Simulation summary

Task: estimate the DFT-PBEsol result for SnZnAu2Sr (I-4m2, no. 119).
Answer: intrinsic resistivity at 300 K 27.3 uOhm cm

Q: What does DFT-PBEsol give for scheelite NbLuO4 (biaxially strained by +1% in the (001) plane) (remark: without LO-TO splitting)?
A: The top zone-centre optical mode is 774 1/cm.

Q: What does DFT-r2SCAN give for Cs2LaBiS4 (P2/m)?
A: The theoretical density is 4.842 g/cm3, the average nearest-neighbor distance is 3.040 Å, the a-axis lattice constant is 7.377 Å, the cell length b is 4.267 Å, the unit-cell edge length c is 8.448 Å and the β (conventional cell) is 106.9 deg.

Q: What does DFT-r2SCAN give for In2ZnLaCd (I-4m2, no. 119)?
A: The theoretical density is 7.333 g/cm3, the average nearest-neighbor distance is 2.919 Å, the a-axis lattice constant is 4.567 Å, the unit-cell edge length c is 11.87 Å and the ⟨d⟩ from the Cd site to its 4 NNs is 2.780 Å.

Q: What does DFT-PBEsol give for Zn3S2Te (I-4m2, no. 119) (uniaxial strain ∥ [001]: -1%)?
A: The calculated direct gap Eg,dir is 1.163 eV.

Task: estimate the DFT-PBEsol result for MnCa3C4 (C2/m, no. 12).
Answer: bulk elastic modulus 69 GPa

Q: What does HISS give for Li2Ta3 (I4/mmm, no. 139)?
A: The DOS within ~0.2 eV of EF is 0.558 states/eV per atom.

Task: estimate the DFT-PBEsol result for Cd2KCsOSe2 (Cm, no. 8).
Answer: E_form -1.01 eV per atom